First-principles data

Calculations on Na2SnGeTe4 (space group #42) with DFT-HSE06 yield a calculated lowest direct bandgap of 0.971 eV. With evGW@r²SCAN, we obtain for NaLa2CsTe4 (space group #10) a calculated lowest direct bandgap of 2.863 eV. With MS-PBEl, we obtain for Mg4ZnSe5 (space group #160) a calculated lowest direct bandgap of 2.399 eV. With r²SCAN+D3(BJ), we obtain for ScY2Ga2N5 (space group #160) (fixed ScIn2Ga2N5 cell) a calculated lowest direct bandgap of 2.205 eV.